Crystal  Space group  Theory  Calculated band gap [eV]
CuBeGaSe3  Cm, no. 8  HSE  1.8